Simulation summary

We ran VASP (PBEsol) on CuGaS2, doped with 10^18.5 cm⁻³ Li, grown at 675 °C with anion share 1 and copper share 1 and 10^−1.5 bar of hydrogen, annealed at 375 °C (remark: hydrogen from H2 or its compound with the anion, whichever gives it the lower chemical potential) and found that its chemical-potential supersaturation is -0.637 eV.

We ran HSE (33% exact exchange) defect and phase energies in mass action on sodium-doped ZnSe with a dopant concentration of 10^18.8 cm⁻³, annealed at 500 °C after growth at 1000 °C, an anion share of 1 and a hydrogen partial pressure of 10^−1 bar and found that its chemical-potential supersaturation is 0.493 eV.